Simulation summary

With transition-state theory on HSE06-D3(BJ)//r2SCAN+rVV10, we obtain for the etch step (*Si)2(*SiH)Si(NH2) + HF(g) → (*Si)2SiF(NH2) + *SiH2 (HF breaking the Si-Si dimer bond) on Si(100)-(2×1) surface with one NH2 and one H per dimer (all NH2 on the same side of the dimer row) (1.18 nm² cell) (remark: r2SCAN+rVV10 missed its lab check on barriers; a higher saddle may lie on the way) a log10 of the rate of crossing the barrier in s⁻¹ (from the gas at 1 Torr, per free site, 250 °C) of -7.2, a log10 of the rate of crossing the barrier in s⁻¹ (from the gas at 1 Torr, per free site, 600 °C) of -2.8, a log10 of the rate constant of crossing the barrier in s⁻¹ (from the adsorbed state, 25 °C) of -16.6, a log10 of the rate constant of crossing the barrier in s⁻¹ (from the adsorbed state, 250 °C) of -3.6 and a log10 of the rate constant of crossing the barrier in s⁻¹ (from the adsorbed state, 600 °C) of 3.4. Calculations on the etch step (*O)2Si(OH)2 + H2O(g) → (*O)Si(OH)3 + *OH (H2O breaking the Si-O back bond; once the site has reacted with 1 H2O) on amorphous SiO2 surface bearing 4.1 OH per square nanometer (at the Si that starts bonded to O at 1.62, O at 1.63, O at 1.63 and O at 1.64 Å, whose 1.63 Å bond breaks, 1.45 nm² cell) with transition-state theory on RPBE//r2SCAN+rVV10 (remark: r2SCAN+rVV10 missed its lab check on barriers; a higher saddle may lie on the way; one patch of a glass that a learned potential made; one site of one small amorphous model; the surface is metastable, as it has a lower form) yield a log10 of the rate of crossing the barrier in s⁻¹ (from the gas at 1 Torr, per free site, 250 °C) of -11.4, a log10 of the rate of crossing the barrier in s⁻¹ (from the gas at 1 Torr, per free site, 600 °C) of -6.1, a log10 of the rate constant of crossing the barrier in s⁻¹ (from the adsorbed state, 25 °C) of -15.4, a log10 of the rate constant of crossing the barrier in s⁻¹ (from the adsorbed state, 250 °C) of -3.5 and a log10 of the rate constant of crossing the barrier in s⁻¹ (from the adsorbed state, 600 °C) of 2.9.